Calculated properties

Task: estimate the r²SCAN result for Sc4TiAs5 (space group I4/m).
Answer: principal EFG component V$_{zz}$ at the Sc site 0.61 ×10²¹ V/m², EFG asymmetry parameter η at the Sc site 0.26, unsigned quadrupole coupling constant (QCC) of Sc 3.24 MHz, highest Sc NQR frequency 0.688 MHz, principal EFG component V$_{zz}$ at the Ti site 1.73 ×10²¹ V/m² and EFG asymmetry parameter η at the Ti site 0.00

Task: estimate the r²SCAN+U result for K$_2$FeF$_6$ (space group #12).
Answer: principal EFG component V$_{zz}$ at the K site -0.40 ×10²¹ V/m², EFG asymmetry parameter η at the K site 0.24, unsigned quadrupole coupling constant (QCC) of K 0.588 MHz, highest K NQR frequency 0.297 MHz, principal EFG component V$_{zz}$ at the Fe site -7.71 ×10²¹ V/m² and EFG asymmetry parameter η at the Fe site 0.17

Q: What does r²SCAN+rVV10 give for TlCaAsCl$_6$ (space group #149)?
A: The principal EFG component V$_{zz}$ at the Tl site is -1.88 ×10²¹ V/m², the EFG asymmetry parameter η at the Tl site is 0.00, the principal EFG component V$_{zz}$ at the Ca site is 0.89 ×10²¹ V/m², the EFG asymmetry parameter η at the Ca site is 0.00, the unsigned quadrupole coupling constant (QCC) of Ca is 0.876 MHz and the highest Ca NQR frequency is 0.188 MHz.

Task: estimate the r²SCAN result for ScPaVO$_6$ (space group #5).
Answer: principal EFG component V$_{zz}$ at the Sc site 1.78 ×10²¹ V/m², EFG asymmetry parameter η at the Sc site 0.46, unsigned quadrupole coupling constant (QCC) of Sc 9.46 MHz, highest Sc NQR frequency 1.98 MHz, principal EFG component V$_{zz}$ at the V site 3.80 ×10²¹ V/m² and EFG asymmetry parameter η at the V site 0.19

Task: estimate the r²SCAN+U result for LiV$_4$O$_{10}$ (space group #1).
Answer: principal EFG component V$_{zz}$ at the Li site 0.10 ×10²¹ V/m², EFG asymmetry parameter η at the Li site 0.89, unsigned quadrupole coupling constant (QCC) of Li 0.097 MHz and highest Li NQR frequency 0.054 MHz

Q: What does r²SCAN+rVV10 give for Re$_2$O$_5$(SO$_4$)$_2$ (space group #57)?
A: The principal EFG component V$_{zz}$ at the Re site is 18.0 ×10²¹ V/m², the EFG asymmetry parameter η at the Re site is 0.59, the unsigned quadrupole coupling constant (QCC) of Re is 843 MHz and the highest Re NQR frequency is 239 MHz.

Q: What does r²SCAN give for Nb$_5$Sb (space group #65)?
A: The principal EFG component V$_{zz}$ at the Sb site is 2.61 ×10²¹ V/m², the EFG asymmetry parameter η at the Sb site is 0.46, the unsigned quadrupole coupling constant (QCC) of Sb is 34.3 MHz and the highest Sb NQR frequency is 9.90 MHz.

Task: estimate the r²SCAN result for Ti$_3$NbSb (space group #2).
Answer: principal EFG component V$_{zz}$ at the Sb site 3.12 ×10²¹ V/m², EFG asymmetry parameter η at the Sb site 0.28, unsigned quadrupole coupling constant (QCC) of Sb 40.9 MHz and highest Sb NQR frequency 12.1 MHz

Q: What does r²SCAN give for Ba6Rh2Ag (space group C2/m)?
A: The principal EFG component V$_{zz}$ at the Rh site is 2.94 ×10²¹ V/m², the EFG asymmetry parameter η at the Rh site is 0.42, the principal EFG component V$_{zz}$ at the Ag site is -7.41 ×10²¹ V/m² and the EFG asymmetry parameter η at the Ag site is 0.60.

Q: What does r²SCAN+U give for orthorhombic LiCuVO$_4$?
A: The principal EFG component V$_{zz}$ at the Li site is 0.145 ×10²¹ V/m², the EFG asymmetry parameter η at the Li site is 0.20, the unsigned quadrupole coupling constant (QCC) of Li is 0.140 MHz, the highest Li NQR frequency is 0.070 MHz, the principal EFG component V$_{zz}$ at the Cu site is -17.9 ×10²¹ V/m² and the EFG asymmetry parameter η at the Cu site is 0.01.

Q: What does r²SCAN+U give for MnTi$_2$(PO$_4$)$_3$ (space group #167)?
A: The principal EFG component V$_{zz}$ at the Mn site is -3.62 ×10²¹ V/m², the EFG asymmetry parameter η at the Mn site is 0.00, the unsigned quadrupole coupling constant (QCC) of Mn is 28.9 MHz, the highest Mn NQR frequency is 8.66 MHz, the principal EFG component V$_{zz}$ at the Ti site is -4.44 ×10²¹ V/m² and the EFG asymmetry parameter η at the Ti site is 0.00.

Q: What does r²SCAN+rVV10 give for TlPmSiS$_4$ (space group #11)?
A: The principal EFG component V$_{zz}$ at the Tl site is 6.29 ×10²¹ V/m², the EFG asymmetry parameter η at the Tl site is 0.41, the principal EFG component V$_{zz}$ at the Si site is -1.15 ×10²¹ V/m² and the EFG asymmetry parameter η at the Si site is 0.16.

Q: What does r²SCAN+rVV10 give for C$_{12}$H$_{12}$BIN$_8$Pb (space group #2)?
A: The principal EFG component V$_{zz}$ at the Pb site is -18.5 ×10²¹ V/m², the EFG asymmetry parameter η at the Pb site is 0.34, the principal EFG component V$_{zz}$ at the B site is 0.093 ×10²¹ V/m², the EFG asymmetry parameter η at the B site is 0.97, the unsigned quadrupole coupling constant (QCC) of B is 0.091 MHz and the highest B NQR frequency is 0.052 MHz.

Task: estimate the r²SCAN result for YCo3Cu2 (space group P6/mmm).
Answer: principal EFG component V$_{zz}$ at the Cu site -5.82 ×10²¹ V/m², EFG asymmetry parameter η at the Cu site 0.00, unsigned quadrupole coupling constant (QCC) of Cu 31.0 MHz and highest Cu NQR frequency 15.5 MHz

Q: What does r²SCAN give for GaCr$_3$N$_2$ (space group #63)?
A: The principal EFG component V$_{zz}$ at the Ga site is -12.4 ×10²¹ V/m², the EFG asymmetry parameter η at the Ga site is 0.13, the unsigned quadrupole coupling constant (QCC) of Ga is 51.3 MHz, the highest Ga NQR frequency is 25.7 MHz, the principal EFG component V$_{zz}$ at the N site is -0.27 ×10²¹ V/m² and the EFG asymmetry parameter η at the N site is 0.81.

Q: What does r²SCAN give for NaCuSc$_2$Se$_4$ (space group #63)?
A: The principal EFG component V$_{zz}$ at the Na site is 0.32 ×10²¹ V/m², the EFG asymmetry parameter η at the Na site is 0.91, the unsigned quadrupole coupling constant (QCC) of Na is 0.814 MHz, the highest Na NQR frequency is 0.460 MHz, the principal EFG component V$_{zz}$ at the Cu site is 2.75 ×10²¹ V/m² and the EFG asymmetry parameter η at the Cu site is 0.61.

Q: What does r²SCAN+U+rVV10 give for KNiAsCl6 (space group P312)?
A: The principal EFG component V$_{zz}$ at the Cl site is -11.4 ×10²¹ V/m², the EFG asymmetry parameter η at the Cl site is 0.81, the unsigned quadrupole coupling constant (QCC) of Cl is 22.6 MHz and the highest Cl NQR frequency is 12.5 MHz.

Task: estimate the r²SCAN result for Sr3RhN3 (space group P63/m).
Answer: principal EFG component V$_{zz}$ at the N site -3.91 ×10²¹ V/m², EFG asymmetry parameter η at the N site 0.47, unsigned quadrupole coupling constant (QCC) of N 1.93 MHz and highest N NQR frequency 1.68 MHz

Q: What does r²SCAN give for Ca$_2$PdZn$_3$Al$_4$ (space group #115)?
A: The principal EFG component V$_{zz}$ at the Ca site is 0.76 ×10²¹ V/m², the EFG asymmetry parameter η at the Ca site is 0.60, the unsigned quadrupole coupling constant (QCC) of Ca is 0.755 MHz, the highest Ca NQR frequency is 0.156 MHz, the principal EFG component V$_{zz}$ at the Pd site is -1.88 ×10²¹ V/m² and the EFG asymmetry parameter η at the Pd site is 0.00.

Task: estimate the r²SCAN+rVV10 result for C15H14N2O4 (space group C2/c).
Answer: principal EFG component V$_{zz}$ at the N site -10.1 ×10²¹ V/m², EFG asymmetry parameter η at the N site 0.40, unsigned quadrupole coupling constant (QCC) of N 5.00 MHz and highest N NQR frequency 4.25 MHz

Task: estimate the r²SCAN+U result for LiInNpBr$_6$ (space group #163).
Answer: principal EFG component V$_{zz}$ at the Li site 0.00 ×10²¹ V/m², principal EFG component V$_{zz}$ at the In site -1.13 ×10²¹ V/m², EFG asymmetry parameter η at the In site 0.00, unsigned quadrupole coupling constant (QCC) of In 21.0 MHz, highest In NQR frequency 3.50 MHz and principal EFG component V$_{zz}$ at the Br site 11.2 ×10²¹ V/m²

Task: estimate the r²SCAN result for Nb2PtZn3 (space group P63/mmc).
Answer: principal EFG component V$_{zz}$ at the Nb site 4.46 ×10²¹ V/m², EFG asymmetry parameter η at the Nb site 0.00, unsigned quadrupole coupling constant (QCC) of Nb 34.5 MHz, highest Nb NQR frequency 5.75 MHz, principal EFG component V$_{zz}$ at the Zn site 3.03 ×10²¹ V/m² and EFG asymmetry parameter η at the Zn site 0.66

Task: estimate the r²SCAN+rVV10 result for Na4Y3PuSe8 (space group R-3m).
Answer: principal EFG component V$_{zz}$ at the Y site 0.93 ×10²¹ V/m² and EFG asymmetry parameter η at the Y site 0.17

Q: What does r²SCAN+rVV10 give for NaHgScBr$_6$ (space group #163)?
A: The principal EFG component V$_{zz}$ at the Na site is -0.059 ×10²¹ V/m², the EFG asymmetry parameter η at the Na site is 0.00, the unsigned quadrupole coupling constant (QCC) of Na is 0.148 MHz, the highest Na NQR frequency is 0.074 MHz, the principal EFG component V$_{zz}$ at the Sc site is -0.23 ×10²¹ V/m² and the EFG asymmetry parameter η at the Sc site is 0.00.

Task: estimate the r²SCAN+rVV10 result for Si2SeS3 (space group Cm).
Answer: principal EFG component V$_{zz}$ at the Si site -0.40 ×10²¹ V/m², EFG asymmetry parameter η at the Si site 0.66, principal EFG component V$_{zz}$ at the Se site -31.7 ×10²¹ V/m² and EFG asymmetry parameter η at the Se site 0.41

Q: What does r²SCAN give for HfMn$_4$In (space group #216)?
A: The principal EFG component V$_{zz}$ at the Hf site is -6.30 ×10²¹ V/m², the EFG asymmetry parameter η at the Hf site is 0.00, the unsigned quadrupole coupling constant (QCC) of Hf is 513 MHz, the highest Hf NQR frequency is 110 MHz, the principal EFG component V$_{zz}$ at the Mn site is -4.57 ×10²¹ V/m² and the EFG asymmetry parameter η at the Mn site is 0.61.

Task: estimate the r²SCAN+U result for LiLuMnO3 (space group Cmcm).
Answer: principal EFG component V$_{zz}$ at the Li site 0.43 ×10²¹ V/m², EFG asymmetry parameter η at the Li site 0.03, unsigned quadrupole coupling constant (QCC) of Li 0.412 MHz, highest Li NQR frequency 0.206 MHz, principal EFG component V$_{zz}$ at the Lu site 42.5 ×10²¹ V/m² and EFG asymmetry parameter η at the Lu site 0.92

Q: What does r²SCAN give for CaGa$_2$Si$_2$ (space group #164)?
A: The principal EFG component V$_{zz}$ at the Ca site is 0.45 ×10²¹ V/m², the EFG asymmetry parameter η at the Ca site is 0.00, the unsigned quadrupole coupling constant (QCC) of Ca is 0.445 MHz, the highest Ca NQR frequency is 0.095 MHz, the principal EFG component V$_{zz}$ at the Ga site is 4.94 ×10²¹ V/m² and the EFG asymmetry parameter η at the Ga site is 0.00.

Task: estimate the r²SCAN+U result for Ba$_2$Cu$_2$AmNbO$_8$ (space group #123).
Answer: principal EFG component V$_{zz}$ at the Ba site 3.94 ×10²¹ V/m², EFG asymmetry parameter η at the Ba site 0.01, unsigned quadrupole coupling constant (QCC) of Ba 22.5 MHz, highest Ba NQR frequency 11.2 MHz, principal EFG component V$_{zz}$ at the Cu site -10.6 ×10²¹ V/m² and EFG asymmetry parameter η at the Cu site 0.02

Task: estimate the r²SCAN+rVV10 result for RbAgNpSe$_3$ (space group #63).
Answer: principal EFG component V$_{zz}$ at the Rb site 1.64 ×10²¹ V/m², EFG asymmetry parameter η at the Rb site 0.08, unsigned quadrupole coupling constant (QCC) of Rb 5.28 MHz, highest Rb NQR frequency 2.64 MHz, principal EFG component V$_{zz}$ at the Ag site -2.90 ×10²¹ V/m² and EFG asymmetry parameter η at the Ag site 0.34

Task: estimate the r²SCAN result for HfZrRh2 (space group Cmcm).
Answer: principal EFG component V$_{zz}$ at the Hf site 7.06 ×10²¹ V/m², EFG asymmetry parameter η at the Hf site 0.28, unsigned quadrupole coupling constant (QCC) of Hf 575 MHz, highest Hf NQR frequency 122 MHz, principal EFG component V$_{zz}$ at the Zr site 1.92 ×10²¹ V/m² and EFG asymmetry parameter η at the Zr site 0.79

Task: estimate the r²SCAN+U result for ZnNiGeO$_4$ (space group #63).
Answer: principal EFG component V$_{zz}$ at the Zn site 7.19 ×10²¹ V/m², EFG asymmetry parameter η at the Zn site 0.89, unsigned quadrupole coupling constant (QCC) of Zn 21.2 MHz, highest Zn NQR frequency 5.71 MHz, principal EFG component V$_{zz}$ at the Ni site -2.67 ×10²¹ V/m² and EFG asymmetry parameter η at the Ni site 0.20